With r2SCAN, we obtain for LaYScZn (P4mm, tetragonal) a ρλ along the worst axis of 292 ×10⁻¹⁶ Ω m².
With HSE06, we obtain for Lu₃GaSe₂ (Immm, orthorhombic) a calculated electronic band gap of 0.0 eV.
Calculations on ordered Cs₀.₅Rb₀.₅BF₄ (R3̄m, rhombohedral) with r2SCAN yield a F 2p electron count per atom (filled states) of 5.6 and a barycentre of the filled part of the F 2p band referenced to the valence band edge Ev of -1.65 eV.
Calculations on Ti₇Sn₃O₂₀ (Cmmm, orthorhombic) with r2SCAN shifted to the HSE06 gap yield a refractive index in the long-wavelength limit of 2.28, a high-frequency dielectric constant of 5.18, a refractive index at a wavelength of 589 nm of 2.37, a birefringence in the long-wavelength limit of 0.147, a 589 nm birefringence of 0.154 and an Abbe coefficient of 19.
Calculations on ordered Na₀.₅Li₁.₅Si₃ (Pnma, orthorhombic) with HSE06 yield a calculated minimum direct band gap of 0.64 eV and a calculated band gap with SOC of 0.47 eV.
With r2SCAN, we obtain for Laves phase U₂Fe₃Ge a Ge 4s electron count per atom (filled states) of 1.2, a DOS-weighted average of E − EF over occupied Ge 4s states of -9.43 eV, a Ge 4p electron count per atom (filled states) of 2.9 and a DOS-weighted average of E − EF over occupied Ge 4p states of -3.51 eV.
Calculations on RbMgRuCl₆ (P312, trigonal) with r2SCAN+rVV10 yield an electron band mass of 30.00 m_e.
With r2SCAN+U, we obtain for Na₂MnSi₂O₆ (Pnnm, orthorhombic) an electron effective mass for density of states calculations of 0.46 m_e, an electron effective density of states (Nc) at 300 K of 7.8e+18 cm⁻³, a separation between the lowest conduction band and the next one of the same spin of 1.20 eV, a hole eff. mass of 17 m_e, a hole DOS effective mass of 8.7 m_e and an effective DOS Nv (T = 300 K) of 6.5e+20 cm⁻³.
With r2SCAN+rVV10, we obtain for TlAsBr₃ (C2/m, monoclinic) an electron band mass of 0.94 m_e.
Calculations on CsKS₃ (Cmc2₁, orthorhombic) with r2SCAN+rVV10 yield an average Bader volume of Cs of 35.4 Å^3, an average Bader volume of K of 21.9 Å^3 and an average Bader volume of S of 30.5 Å^3.
With r2SCAN, we obtain for Mn₄Ga₂CN (P3̄m1, trigonal) a cell volume per atom of 12 Å³ per atom.
With r2SCAN, we obtain for Li₄Au₂CdAl (P4̄m2, tetragonal) an unscreened Drude plasma frequency ħω_p of 6.48 eV, a smallest principal value of unscreened ħω_p of 6.03 eV, a lowest plasmon excitation energy of 3.64 eV, an energy width of the transparent range above the plasmon of 0.00 eV, a −ε′/ε″ (633 nm) of 3.4 and a solar absorptance αs (opaque) of 17 %.